a bilayer of PtSSe (Se-Pt-S from the bottom) on SnS2 sliding from AbC AbC to AbC BcA stacking (sites lettered from the bottom, anions in capitals, strained to a common lattice) was studied in LDA (remark: not checked against measurements), where its peak interlayer shear stress (out of AbC BcA stacking) equals 574 MPa. Within LDA, a bilayer of HfSSe (Se-Hf-S from the bottom) on GaSe sliding from AbbA BaC to AbbA CbA stacking (sites lettered from the bottom, anions in capitals, strained to a common lattice) (remark: not checked against measurements) is found to have a peak interlayer shear stress (out of AbbA CbA stacking) of 477 MPa.